DFT results

## Cd₄HgSeTe₄ (I4̄, #82), +1.2% axial strain in the [110] direction
PET-MAD-S 1.6 (machine-learned potential) results
volume: 34.0 Å³/atom